melt-quenched amorphous InGaZnO4 (quench rate 3 K/ps), Zn atom (bonded to 4 O; 2.56 Å from the defect) at an O vacancy holding two H (charge +2; as one H on metal and a hydroxyl; the missing O was bonded to 2 In, 1 Ga and 1 Zn; nearest metals Ga at 1.9 Å, Zn at 2.1 Å, In at 2.3 Å, In at 2.5 Å and Zn at 3.3 Å) / r2SCAN meta-GGA (remark: not checked against measurements; a learned potential made the glass; without the cell's charged background, about 0.2 eV higher per unit of positive charge; with the core hole its sign may differ) / initial-state Zn 1s core-level binding energy shift relative to the Zn average in the defect-free film: -0.02 eV / ΔEB(Zn 1s, initial state) with respect to the same site in the defect-free cell: 0.12 eV